{"formula": "monoclinic HfO2", "sg": "P21/c", "case": "(010) surface, 5.2 Å film", "xc": "DFT-LDA", "electron affinity χ [eV]": 1.7, "experiment": "HfO2 (phase not stated): electron affinity 2.5 eV"}
{"formula": "(111) cubic silver(I) oxide surface", "sg": "Pn3̄m", "case": "10.9 Å thick layer", "xc": "GGA-PBEsol", "electron affinity χ [eV]": 4.6}
{"formula": "Pt₂Sn₂Se₃S₅", "case": "ultrathin sheet", "xc": "GGA-PBEsol", "remark": "doubtful", "electron affinity χ [eV]": 4.9}
{"formula": "(010) Sb₄Se₃Te₃ surface", "sg": "C2/m", "case": "6.2 Å thick layer", "xc": "PBEsol+D3", "electron affinity χ [eV]": 4.5}
{"formula": "Mo₂S₃Te", "sg": "P2₁/m", "case": "ultrathin sheet, layer number N = 1", "xc": "r2SCAN+rVV10", "remark": "doubtful", "electron affinity χ [eV]": 3.6}
{"formula": "HSnPO₃", "sg": "Cc", "case": "ultrathin sheet, 2-layer", "xc": "DFT-LDA", "electron affinity χ [eV]": 2.4}
{"formula": "(112̄0) HfCaO₂F₂ surface", "sg": "R3m", "case": "5.5 Å thick layer", "xc": "DFT-LDA", "electron affinity χ [eV]": 2.9}
{"formula": "W₂Se₃Te", "sg": "C2/m", "case": "ultrathin sheet, 2-layer", "xc": "DFT-LDA", "electron affinity χ [eV]": 3.6}
{"formula": "PbCd₂Br₆", "case": "ultrathin sheet", "xc": "HSE06@PBE", "electron affinity χ [eV]": 3.3}
{"formula": "Ga2AlAs3", "sg": "Imm2", "case": "(100) surface, 4.0 Å film", "xc": "DFT-LDA", "electron affinity χ [eV]": 3.9}
{"formula": "orthorhombic lead(II) oxide", "case": "ultrathin sheet, 3-layer", "xc": "HSEsol", "electron affinity χ [eV]": 2.3}
{"formula": "(112̄0) ZnCdS₂ surface", "sg": "R3m", "case": "4.0 Å thick layer", "xc": "PBE+D3(BJ)", "electron affinity χ [eV]": 3.5}
{"formula": "(110) tetragonal germanium disulfide surface", "sg": "I4̄2d", "case": "13.8 Å thick layer", "xc": "PBEsol+D3(BJ)", "electron affinity χ [eV]": 4.6}
{"formula": "(112̄0) w-boron nitride surface", "case": "8.9 Å thick layer", "xc": "GGA-PBEsol", "electron affinity χ [eV]": 2.9, "experiment": "BN (cubic, F-43m): electron affinity -0.3 eV"}
{"formula": "(100) beta-AlGaO₃ surface", "case": "11.8 Å thick layer", "xc": "HSE06@PBE", "electron affinity χ [eV]": 3.4}
{"formula": "(110) zinc-blende boron antimonide surface", "case": "9.3 Å thick layer", "xc": "r2SCAN+rVV10", "electron affinity χ [eV]": 4.6}
{"formula": "Sn2GeSe6", "sg": "C2/m", "case": "sheet, 1 layer", "xc": "HSE06@PBE", "electron affinity χ [eV]": 5.3}
{"formula": "zinc-blende CuCl", "sg": "F-43m", "case": "(110) surface, 9.4 Å film", "xc": "GGA-PBE", "electron affinity χ [eV]": 3.6}
{"formula": "(112̄0) CuPt-ordered GaInAs₂ surface", "case": "8.3 Å thick layer", "xc": "HSE", "electron affinity χ [eV]": 3.6}
{"formula": "WS2", "case": "neutral W vacancy in a sheet, 36-atom cell", "xc": "GGA-PBE", "electron affinity χ [eV]": 5.4}
{"formula": "(101̄0) BiBaLi surface", "sg": "P6̄2m", "case": "7.3 Å thick layer", "xc": "GGA-PBEsol", "electron affinity χ [eV]": 2.4}
{"formula": "(112̄0) Sn₂SbCl surface", "sg": "R3̄m", "case": "4.5 Å thick layer", "xc": "HSE", "electron affinity χ [eV]": 3.7}
{"formula": "(101̄0) 4H-silicon carbide surface", "case": "H-terminated 5.4 Å slab", "xc": "r²SCAN", "electron affinity χ [eV]": 1.7}
{"formula": "Bi2Sb2Se3Te3", "sg": "Cm", "case": "sheet, 2 layers", "xc": "HSE06@PBE", "remark": "doubtful", "electron affinity χ [eV]": 4.7}